r2SCAN+rVV10 predicts that the band of the antisymmetric Si-H stretch of SiH3 bonded to Si (4 modes per cell) at the reacting site after the step Si2H6(g) → SiH3* + SiH3* (at an adatom and the nearest rest atom (bare Si and bare Si)) on clean Si(111)-2×2 with adatoms (lateral cell size 1.5 nm²) (remark: not checked against measurements; this method's intensities are noisy on Si and Ge, and weak ones by twofold or more; the product may have lower forms) has a surface-normal component of the infrared intensity per cell of 1.1 km/mol. r2SCAN+rVV10 predicts that one Ag atom on free-standing pristine monolayer WSe₂ in the 1H phase, under 2% biaxial tension (remark: not checked against measurements) has an out-of-plane migration barrier through the layer from the landing site of 3.25 eV.